Calculations on a phosphorus-on-silicon substitution (P_Si) in sinoite (Si2N2O) (charge 0, spin 1/2, about C1 symmetry, nucleus: N with 2 Si at 1.71 Å and 1 P at 1.81 Å, 1.81 Å from the atom with the most spin) with PBEsol on HSE06 geometries (remark: this charge is never the stable one) yield a ¹⁴N isotropic hyperfine coupling constant of 76.1 MHz, an axial part b of the ¹⁴N hyperfine interaction (A∥ = a_iso + 2b) of 9.33 MHz, a ¹⁴N quadrupole coupling constant e²qQ/h of -2.33 MHz and an atomic spin population (Voronoi partitioning) of 0.203 electrons.
With HSE06, we obtain for C on Si's site next to C on Si's site in β-Si3N4 (P63/m) (charge -1, spin 1/2, about C1 symmetry, nucleus: N with 1 C at 1.45 Å and 2 Si at 1.75 to 1.77 Å, 1.45 Å from the atom with the most spin) (remark: this charge is never the stable one) a ¹⁴N isotropic hyperfine coupling constant of 3.41 MHz, an axial part b of the ¹⁴N hyperfine interaction (A∥ = a_iso + 2b) of 4.18 MHz, a ¹⁴N quadrupole coupling constant e²qQ/h of -3.36 MHz, an EFG asymmetry parameter η of 0.89, an atomic spin population (Voronoi partitioning) of 0.077 electrons and a Ns↑ − Ns↓ in the atom's PAW sphere of 0.001 electrons.
With DD-PBE0 on HSE06 geometries, we obtain for an arsenic-on-gallium substitution (As_Ga) in α-GaN (charge +1, spin 1/2, about C3v symmetry, nucleus: N with 4 Ga at 1.93 to 1.95 Å, 3.05 Å from the atom with the most spin, mean of 3 alike) (remark: this charge is never the stable one) a ¹⁴N isotropic hyperfine coupling constant of 5.24 MHz, an axial part b of the ¹⁴N hyperfine interaction (A∥ = a_iso + 2b) of 0.61 MHz, a ¹⁴N quadrupole coupling constant e²qQ/h of -0.16 MHz and an atomic spin population (Voronoi partitioning) of 0.012 electrons.